r²SCAN run on amorphous InGaZnO4 quenched at 270 K/ps, O atom (bonded to 4 In at 2.10 to 2.48 Å), quenched structure 8, no defects (remark: such values missed their lab check; a learned potential made the glass) finished: oxygen-17 quadrupolar coupling C_Q = -1.54 MHz, quadrupole asymmetry parameter η = 0.43
optB88-vdW//rev-vdW-DF2 run on MoOF3(ads) → MoOF2(ads) + F(ads) on the Mo(110) surface (remark: this method puts whole depositions too far uphill) finished: ΔE_rxn (species adsorbed separately) = -0.16 eV
ωB97X-D3(BJ) run on gaseous GaEt2⁺, singlet, cation of: diethylgallium finished: zero-point vibrational energy (ZPVE) = 3.561 eV
DD-r²SCAN run on ferroelectric orthorhombic HfO2, Ti substitutional on Hf (Ti(Hf)), M_tot = 0 μ_B at q = 0, M_tot = 1 μ_B at q = -1 finished: (0/−) level relative to the valence band maximum = 4.01 eV, (0/−) level's depth below the conduction band minimum = 2.87 eV
HSE06 on r²SCAN geometries run on a-In-Zn-O (cation ratio In:Zn = 2:1), O atom (neighbours Zn at 2.09 Å (which has 4 O), In at 2.14 Å (3 O), In at 2.18 Å (6 O), In at 2.26 Å (6 O); 3.02 Å from the defect) at an O vacancy (charge +1; the missing O was bonded to 3 In; nearest metals In at 2.0 Å, In at 2.1 Å, In at 2.9 Å, In at 3.2 Å and In at 3.7 Å) (remark: not checked against measurements; a learned potential made the glass; it may ionize in a larger cell; this form is never the stable one in HSE06) finished: isotropic hyperfine interaction constant of the ¹⁷O nucleus = -56.8 MHz, smallest-magnitude principal component of the oxygen-17 hyperfine interaction = -49.5 MHz, ¹⁷O hyperfine coupling A_yy (intermediate-magnitude principal value) = -49.7 MHz, ¹⁷O hyperfine tensor eigenvalue of greatest magnitude = -71.1 MHz
r²SCAN-D4/SMD//B3LYP-D4 with no outer waters and a literature proton hydration energy run on reaction [MoOCl(OH)3(H2O)]⁻ + Cl⁻ + H⁺ ⇌ [MoOCl2(OH)2(H2O)]⁻ + H2O in aqueous solution (remark: not checked against measurements, and ωB97M-V/SMD's mean absolute error on binding constants is 8.1 log units) finished: logarithmic equilibrium constant log K at 25 °C = 9.6
r²SCAN+rVV10 run on one rhenium atom on an unsupported 1H-phase WS2 monolayer with one sulfur vacancy on the upper side, in its adsorbed configuration, reached from the upper face (remark: this method missed its lab check) finished: Δz from the sheet mid-plane (positive upward) = 1.88 Å
optB88-vdW//rev-vdW-DF2 run on CH2OH/TaSi2(10-12) (Si-terminated) (remark: the same calculation in rev-vdW-DF2 missed its lab check) finished: formation energy w.r.t. CH4(g) + H2O(g) + H2(g) = 0.57 eV
RPBE//rev-vdW-DF2 run on SiH3I* dissociation to SiH2I* + H* on the Ti5Si3(0001) surface exposing both Si and Ti (remark: its magnetic state may differ from rev-vdW-DF2's; the program warned about an electronic state; an adsorbate has partly split; the barrier may be too low, as DFT didn't follow the whole path; it probably has a faster way to split) finished: intrinsic activation energy of the surface step, from the adsorbed reactant = 0.41 eV
ωB97M-V//PBE0-D3(BJ) run on gas-phase reaction CH2CHCCH → CHCHCCH + H (remark: not checked against measurements) finished: enthalpy change for the reaction at 298 K = 473.7 kJ/mol
transition-state theory on r²SCAN+rVV10 run on TiN(111), with a full layer of O in the places of the next N, and H on one O in three, carrying the product of Mo(CO)6 → Mo(CO)5* + CO, reaction Mo(CO)5* + H2 → Mo(CO)5(H2) (which leaves the surface), A = 0.93 nm², P = 10 Pa (remark: not checked against measurements; a structure isn't fully relaxed; the precursor's own reaction is doubtful) finished: E_a,des of the gaseous product at 250 °C (Arrhenius) = 0.52 eV, base-10 logarithm of the Arrhenius A factor for release of the gaseous product from the surface, in s⁻¹, at 250 °C = 18.0, log10 of the rate coefficient for desorption of the gaseous product in s⁻¹ at 250 °C = 13.0
PBEsol + Landauer transport run on Ti-terminated C49 TiSi2(010) / 8 F atoms per nm² / Si2-terminated C49 TiSi2(010) junction, sequence from the lowest layer up, close-packed atomic rows parallel to each other (remark: the same calculation in r2SCAN missed its lab check on sharp joins of pure metals; an idealized interface) finished: specific resistance = 14.9 fΩ m², ⟨R⟩, average electron reflection probability = 76.8 %, G/A (Landauer) = 0.05155 ×10¹⁵ S/m²
RPBE on r²SCAN+rVV10 geometries run on single Na atom on defective monolayer h-BN (free-standing, 4-atom vacancy: one B and its three first neighbours) (remark: not checked against measurements) finished: penetration barrier through the sheet from the landing site = 0.66 eV
GGA-PBEsol run on TiO2 in the rutile structure with Si occupying 1 of the Ti sites in 8 formula units, stress-free, space group C2/m, the ideal rutile cell's axes a ≤ b (remark: not checked against measurements) finished: lattice parameter a = 4.551 Å, cell parameter along the b axis = 4.551 Å, cell length c = 2.913 Å, V/f.u. = 30.16 Å^3, largest absolute difference between a cell angle and 90° = 0.3 deg
LC-ωPBE-D3(BJ)/SMD//B3LYP-D4 run on solution-phase reaction CH3C(O)OOH + SiH4 → CH3COOH + SiH3(OH) (solvent: water), non-ionized species at 1 mol·L⁻¹ in pure water, solvent not modeled explicitly (remark: checked against only a few measurements) finished: Gibbs free energy of reaction at 25 °C = -417.4 kJ/mol
r²SCAN on r²SCAN+rVV10 geometries run on clean Rh(111) surface, surface Rh atom (bonded to 9 Rh, and to Hf of the adsorbate; level with the adsorbate-free surface's top heavy atom) beside the adsorbed product of the step Hf(NMe2)4 → Hf(NMe2)3* + NMe2*, adsorbate coverage of 1.01 per nm² (remark: the product may have lower forms) finished: net Bader charge of the rhodium atom in the ground state = -0.37 e, Bader atomic charge q(Rh) in the core-hole final state, hole charge counted = -0.43 e